{"formula": "amorphous Si36N22C28H54 (SiCN:H, [H] = 39 at.%)", "case": "reaction Si-N + H2 → Si-H + H-N of one molecule with one Si-N bond, at one 1.77 Å bond picked for a low product, with the attacked Si bonded to 1 H, 1 N and 2 C, and the leaving N to 1 H and 2 Si at angles of 114° and 121° to the bond, before the molecule comes", "xc": "r2SCAN+rVV10", "remark": "the glass is a bond-switching model", "Bader charge on Si at the site of attack [e]": 2.83, "QTAIM charge of the leaving N atom [e]": -1.95}